Computed values

gas-phase reaction InMe2Ph → InMe2 + Ph by PBE0-D3(BJ) → In-C distance to the leaving ligand in the reactant 2.155 Å, total Wiberg-Mayer bond order to the leaving ligand 0.82, relaxed force constant of the bond that breaks 195 N/m, Bader charge on the leaving ligand in the reactant -0.45 e, electronic dissociation energy to unrelaxed fragments 324 kJ/mol
gas-phase reaction InMeF2 → InF2 + Me by PBE0-D3(BJ) → In-C distance to the leaving ligand in the reactant 2.118 Å, total Wiberg-Mayer bond order to the leaving ligand 0.91, relaxed force constant of the bond that breaks 208 N/m, Bader charge on the leaving ligand in the reactant -0.24 e, electronic dissociation energy to unrelaxed fragments 302 kJ/mol
gas-phase reaction InMe2(CH2SiMe3) → InMe2 + CH2SiMe3 by PBE0-D3(BJ) → In-C distance to the leaving ligand in the reactant 2.168 Å, total Wiberg-Mayer bond order to the leaving ligand 0.82, relaxed force constant of the bond that breaks 176 N/m, Bader charge on the leaving ligand in the reactant -0.42 e, electronic dissociation energy to unrelaxed fragments 310 kJ/mol
the gas-phase reaction InMe2(tBu) → InMe2 + tBu by PBE0-D3(BJ) → In-C distance to the leaving ligand in the reactant 2.205 Å, total Wiberg-Mayer bond order to the leaving ligand 0.76, relaxed force constant of the bond that breaks 162 N/m, Bader charge on the leaving ligand in the reactant -0.39 e, electronic dissociation energy to unrelaxed fragments 245 kJ/mol
gas-phase reaction InMe2(nPr) → InMe2 + nPr by PBE0-D3(BJ) → In-C distance to the leaving ligand in the reactant 2.177 Å, total Wiberg-Mayer bond order to the leaving ligand 0.83, relaxed force constant of the bond that breaks 176 N/m, Bader charge on the leaving ligand in the reactant -0.39 e, electronic dissociation energy to unrelaxed fragments 284 kJ/mol
gas-phase reaction In(iBu)3 → In(iBu)2 + iBu by PBE0-D3(BJ) → In-C distance to the leaving ligand in the reactant 2.190 Å, total Wiberg-Mayer bond order to the leaving ligand 0.82, relaxed force constant of the bond that breaks 167 N/m, Bader charge on the leaving ligand in the reactant -0.40 e, electronic dissociation energy to unrelaxed fragments 288 kJ/mol
gas-phase reaction InH3(C2H4) → InH3 + C2H4 by PBE0-D3(BJ) → In-C distance to the leaving ligand in the reactant 2.816 Å, total Wiberg-Mayer bond order to the leaving ligand 0.27, Bader charge on the leaving ligand in the reactant 0.06 e, electronic dissociation energy to unrelaxed fragments 45 kJ/mol
gas-phase reaction InMe2(NEtMe) → InMe(NEtMe) + Me by PBE0-D3(BJ) → In-C distance to the leaving ligand in the reactant 2.149 Å, total Wiberg-Mayer bond order to the leaving ligand 0.86, relaxed force constant of the bond that breaks 194 N/m, Bader charge on the leaving ligand in the reactant -0.38 e, electronic dissociation energy to unrelaxed fragments 308 kJ/mol
gas-phase reaction InMe3(C2H4) → InMe3 + C2H4 by PBE0-D3(BJ) (remark: a ligand is only loosely held) → In-C distance to the leaving ligand in the reactant 2.926 Å, total Wiberg-Mayer bond order to the leaving ligand 0.19, Bader charge on the leaving ligand in the reactant 0.05 e, electronic dissociation energy to unrelaxed fragments 36 kJ/mol
gas-phase reaction InMe2I → InMeI + Me by PBE0-D3(BJ) → In-C distance to the leaving ligand in the reactant 2.140 Å, total Wiberg-Mayer bond order to the leaving ligand 0.86, relaxed force constant of the bond that breaks 196 N/m, Bader charge on the leaving ligand in the reactant -0.33 e, electronic dissociation energy to unrelaxed fragments 294 kJ/mol
the gas-phase reaction In(nBu)Cl2 → InCl2 + nBu by PBE0-D3(BJ) → In-C distance to the leaving ligand in the reactant 2.146 Å, total Wiberg-Mayer bond order to the leaving ligand 0.85, relaxed force constant of the bond that breaks 187 N/m, Bader charge on the leaving ligand in the reactant -0.22 e, electronic dissociation energy to unrelaxed fragments 281 kJ/mol